DFT results

[r2SCAN+rVV10] fluorinated w-ZnO(10-10) (11.9 F/nm²), ligand transfer F* + SiCl3(CH3) → Cl* + SiFCl2(CH3), which hands Cl to a top Zn atom (originally bonded to 4 F and 1 O), 1.34 nm² cell (remark: the surface is metastable, as it has a lower form): QTAIM charge of the reacting Zn atom in the transition state = 1.42 e, QTAIM charge of the reacting F atom in the transition state = -0.87 e, QTAIM charge of the reacting Si atom in the transition state = 2.98 e, QTAIM charge of the reacting Cl atom in the transition state = -0.67 e